Computed values

cubic Y2O3 (#206), nearest-neighbor Ge_Y–Ge_Y pair, charge +1, spin 1/2, on the Y site with 6 O at a mean 2.28 Å and the Y site with 6 O at a mean 2.28 Å, about C1 symmetry, nucleus: O with 3 Y at 2.17 to 2.23 Å, 2.59 Å from the atom with the most spin by DD-PBE0 on HSE06 geometries (remark: this charge is never the stable one) → isotropic ¹⁷O hyperfine coupling a -40.2 MHz, axial ¹⁷O hyperfine coupling b (A∥ = a + 2b) -9.49 MHz, quadrupole coupling eQVzz/h of ¹⁷O -1.84 MHz, net spin on the atom (in its Voronoi cell) 0.072 electrons
monoclinic ZrO2 (#14), nearest-neighbor Ge_Zr–V_O pair, charge -1, spin 1/2, on the O site with 3 Zr at a mean 2.09 Å, about C1 symmetry, nucleus: O with 3 Zr at 2.07 to 2.16 Å, 2.93 Å from the atom with the most spin by DD-PBE0 on HSE06 geometries → isotropic ¹⁷O hyperfine coupling a -14.2 MHz, axial ¹⁷O hyperfine coupling b (A∥ = a + 2b) -2.09 MHz, quadrupole coupling eQVzz/h of ¹⁷O 0.85 MHz, net spin on the atom (in its Voronoi cell) 0.024 electrons
α-Al2O3 (R-3c), Ca on Al's site next to Hf on Al's site, charge +1, spin 1/2, about C1 symmetry, nucleus: O with 4 Al at 1.84 to 1.98 Å, 2.79 Å from the atom with the most spin by PBEsol on HSE06 geometries → isotropic ¹⁷O hyperfine coupling a -2.15 MHz, axial ¹⁷O hyperfine coupling b (A∥ = a + 2b) -5.86 MHz, quadrupole coupling eQVzz/h of ¹⁷O 1.81 MHz, net spin on the atom (in its Voronoi cell) 0.035 electrons
HfZrO4 (Pc), Cr on Hf's site, polar orthorhombic phase, Hf and Zr in alternate (001) planes, charge +1, spin 1/2, about C1 symmetry, nucleus: O with 1 Cr at 1.94 Å, 2 Zr at 2.17 to 2.30 Å and 1 Hf at 2.41 Å, 1.94 Å from the atom with the most spin by PBEsol on HSE06 geometries (remark: may be spin-contaminated) → isotropic ¹⁷O hyperfine coupling a 1.92 MHz, axial ¹⁷O hyperfine coupling b (A∥ = a + 2b) -5.78 MHz, quadrupole coupling eQVzz/h of ¹⁷O -3.04 MHz, net spin on the atom (in its Voronoi cell) 0.011 electrons
rutile (TiO2), nearest-neighbor Mg_Ti–H_i pair, charge 0, spin 1/2, about C1 symmetry, nucleus: O with 3 Ti at 1.95 to 1.97 Å, 2.73 Å from the atom with the most spin by r²SCAN on HSE06 geometries (remark: this charge is never the stable one; in a test radical the isotropic part was over 25% off the all-electron value) → isotropic ¹⁷O hyperfine coupling a -8.81 MHz, axial ¹⁷O hyperfine coupling b (A∥ = a + 2b) -6.44 MHz
monoclinic HfO2, Rh_Hf center, charge -2, spin 1/2, about C1 symmetry, nucleus: O with 3 Hf at 2.10 to 2.21 Å and 1 Rh at 2.18 Å, 2.18 Å from the atom with the most spin by PBEsol on HSE06 geometries → isotropic ¹⁷O hyperfine coupling a -19.3 MHz, axial ¹⁷O hyperfine coupling b (A∥ = a + 2b) -2.45 MHz, quadrupole coupling eQVzz/h of ¹⁷O -2.66 MHz, net spin on the atom (in its Voronoi cell) 0.017 electrons
zircon (ZrSiO4), nearest-neighbor V_O–V_O pair, charge +1, spin 1/2, about C2v symmetry, nucleus: O with 1 Si at 1.65 Å and 2 Zr at 2.12 to 2.25 Å, 3.85 Å from the atom with the most spin, mean of 2 alike by r²SCAN on HSE06 geometries (remark: in a test radical the isotropic part was over 25% off the all-electron value) → isotropic ¹⁷O hyperfine coupling a -3.41 MHz, axial ¹⁷O hyperfine coupling b (A∥ = a + 2b) -1.49 MHz
monoclinic Ga2O3, nearest-neighbor Hf_Ga–O_i pair, charge 0, spin 1/2, on the Ga site with 6 O at a mean 2.00 Å, about C1 symmetry, nucleus: O with 3 Ga at 1.84 to 1.94 Å, 2.2 Å from the atom with the most spin by PBEsol on HSE06 geometries (remark: this charge is never the stable one) → isotropic ¹⁷O hyperfine coupling a -38.8 MHz, axial ¹⁷O hyperfine coupling b (A∥ = a + 2b) -26.4 MHz, quadrupole coupling eQVzz/h of ¹⁷O 3.99 MHz, net spin on the atom (in its Voronoi cell) 0.158 electrons
MgO (Fm-3m), B on Mg's site next to N on O's site, charge +1, spin 1/2, about Cs symmetry, nucleus: O with 5 Mg at 1.99 to 2.06 Å, 2.9 Å from the atom with the most spin, mean of 2 alike by PBEsol on HSE06 geometries (remark: this charge is never the stable one) → isotropic ¹⁷O hyperfine coupling a -3.15 MHz, axial ¹⁷O hyperfine coupling b (A∥ = a + 2b) -8.86 MHz, quadrupole coupling eQVzz/h of ¹⁷O 0.58 MHz, net spin on the atom (in its Voronoi cell) 0.056 electrons
HfSiO4 (#141), nearest-neighbor P_Si–Y_Hf pair, charge -1, spin 1/2, about C1 symmetry, nucleus: O with 1 P at 1.68 Å and 2 Hf at 2.11 to 2.18 Å, 1.68 Å from the atom with the most spin by PBEsol on HSE06 geometries (remark: this charge is never the stable one) → isotropic ¹⁷O hyperfine coupling a -126 MHz, axial ¹⁷O hyperfine coupling b (A∥ = a + 2b) -23.5 MHz, quadrupole coupling eQVzz/h of ¹⁷O -3.99 MHz, net spin on the atom (in its Voronoi cell) 0.157 electrons
rutile SnO2 (P42/mnm), Y on Sn's site, charge 0, spin 1/2, about Cs symmetry, nucleus: O with 3 Sn at 2.06 to 2.10 Å, 2.84 Å from the atom with the most spin, mean of 2 alike by r²SCAN on HSE06 geometries (remark: in a test radical the isotropic part was over 25% off the all-electron value) → isotropic ¹⁷O hyperfine coupling a -4.21 MHz, axial ¹⁷O hyperfine coupling b (A∥ = a + 2b) -6.98 MHz
ZnO, Os_Zn center, charge +1, spin 3/2, about Cs symmetry, nucleus: O with 3 Zn at 1.95 to 1.97 Å and 1 Os at 2.25 Å, 2.25 Å from the atom with the most spin by DD-PBE0 on HSE06 geometries (remark: the ground state is unsure) → isotropic ¹⁷O hyperfine coupling a -41.7 MHz, axial ¹⁷O hyperfine coupling b (A∥ = a + 2b) -5.18 MHz, quadrupole coupling eQVzz/h of ¹⁷O 1.38 MHz, net spin on the atom (in its Voronoi cell) 0.167 electrons
alpha-quartz GeO2 (P3121), Hf on Ge's site next to interstitial H, charge 0, spin 1/2, about C1 symmetry, nucleus: O with 1 Ge at 1.72 Å and 1 Hf at 1.93 Å, 3.38 Å from the atom with the most spin by PBEsol on HSE06 geometries (remark: this charge is never the stable one) → isotropic ¹⁷O hyperfine coupling a -22.4 MHz, axial ¹⁷O hyperfine coupling b (A∥ = a + 2b) -0.92 MHz, quadrupole coupling eQVzz/h of ¹⁷O -5.36 MHz, net spin on the atom (in its Voronoi cell) 0.023 electrons
hexagonal La2O3 (#164), nearest-neighbor Zr_La–O_i pair, charge +2, spin 1/2, about C1 symmetry, nucleus: O with 1 Zr at 2.10 Å, 1 O at 2.41 Å and 3 La at 2.52 to 2.57 Å, 2.41 Å from the atom with the most spin by PBEsol on HSE06 geometries → isotropic ¹⁷O hyperfine coupling a -15.9 MHz, axial ¹⁷O hyperfine coupling b (A∥ = a + 2b) -22.3 MHz, quadrupole coupling eQVzz/h of ¹⁷O -1.55 MHz, net spin on the atom (in its Voronoi cell) 0.147 electrons
wurtzite AlN (P63mc), Li on Al's site next to O on N's site, charge +1, spin 1, about Cs symmetry, nucleus: O with 3 Al at 1.87 to 1.88 Å and 1 Li at 1.94 Å, part of the defect, 3.45 Å from the atom with the most spin by HSE → isotropic ¹⁷O hyperfine coupling a 0.32 MHz, axial ¹⁷O hyperfine coupling b (A∥ = a + 2b) 0.23 MHz, quadrupole coupling eQVzz/h of ¹⁷O 2.45 MHz, field-gradient asymmetry η 0.08, net spin on the atom (in its Voronoi cell) 0.003 electrons, net p spin on the atom (in its PAW sphere) 0.003 electrons
ZnGaInO4 (#10), nearest-neighbor N_O–W_In pair, Ga and Zn ordered in rows, charge +1, spin 1/2, on the In site with 6 O at a mean 2.19 Å and the O site with 1 Ga and 3 In at a mean 2.15 Å, about Cs symmetry, nucleus: O with 1 Zn at 2.02 Å, 1 W at 2.05 Å and 2 In at 2.19 to 2.24 Å, 2.05 Å from the atom with the most spin, mean of 2 alike by PBEsol on HSE06 geometries (remark: sensitive to the k-mesh) → isotropic ¹⁷O hyperfine coupling a -20.6 MHz, axial ¹⁷O hyperfine coupling b (A∥ = a + 2b) -3.40 MHz, quadrupole coupling eQVzz/h of ¹⁷O -1.20 MHz, net spin on the atom (in its Voronoi cell) 0.043 electrons
bixbyite In2O3 (#206), nearest-neighbor Ga_In–Mg_In pair, charge 0, spin 1/2, on the In site with 6 O at a mean 2.18 Å and the In site with 6 O at a mean 2.19 Å, about C1 symmetry, nucleus: O with 1 Mg at 2.09 Å and 3 In at 2.18 to 2.29 Å, 2.58 Å from the atom with the most spin by PBEsol on HSE06 geometries (remark: a lower, rearranged state exists) → isotropic ¹⁷O hyperfine coupling a -17.2 MHz, axial ¹⁷O hyperfine coupling b (A∥ = a + 2b) -33.5 MHz, quadrupole coupling eQVzz/h of ¹⁷O 2.34 MHz, net spin on the atom (in its Voronoi cell) 0.216 electrons